First-principles data

* wurtzite gallium nitride, defect pair of an arsenic atom occupying a nitrogen lattice site and a gallium monovacancy, charge -2, spin 1/2, about Cs symmetry, nucleus: Ga with 4 N at 1.87 to 1.97 Å, 3.38 Å from the atom with the most spin, mean of 2 alike: r2SCAN on HSE06 geometries (remark: the isotropic part lacks core polarization; in a test radical the isotropic part was over 25% off the all-electron value) gallium-69 contact hyperfine constant -23.2 MHz, axial hyperfine coupling constant b of ⁶⁹Ga (with A∥ = a + 2b) -0.29 MHz